Crystal, Symmetry, Case, Theory, Remark, Result
Mg2Zn5Te7, "Imm2, #44", "neutral vacancy on the tellurium sublattice (site 2 of 4), 28-atom cell, from the pure elements", hybrid DFT (HSE06), doubtful: it includes the strain energy of another functional's geometry, defect formation enthalpy ΔHf 3.5 eV
ordered In0.25Ga0.75P, "Pm-3m, #221", -, GFN1-xTB (tight binding), -, volume per atom 19 Å^3/atom
Ti3Zn2O, "P4132, #213", "(0 0 1) slab, 8.4 Å film", hybrid DFT (HSE06), -, WF 3.7 eV
ordered Cs2As0.5P2.5, "Cm, #8", -, hybrid DFT (HSE06), -, heat of formation -0.5 eV per atom
Rh4NiZn, "C2/m, #12", "(0 1 0) slab, 11.8 Å film", DFT (r2SCAN), -, mean nearest-neighbor separation 2.555 Å; extent of the slab's atomic coordinates along the surface normal 10.36 Å; smallest interatomic separation 2.508 Å
CoTi2Se4, -, "(110)-oriented film, about 10 Å thick", optPBE-vdW, -, net magnetic moment μ 0.1 μ_B/atom
ordered CuCNSe0.5S0.5, "Pm, #6", -, hybrid DFT (HSE06), -, calculated electronic band gap 3.3 eV
Ta4WC5, -, "(100)-oriented film, about 14 Å thick ({211} on the underlying cubic axes), with V for the outermost Ta", DFT-PBEsol, -, mean nearest-neighbor separation 2.094 Å; thickness d from the bottommost to the topmost atom 12.27 Å; distance from a substituted site to the nearest host atom in the film 1.927 Å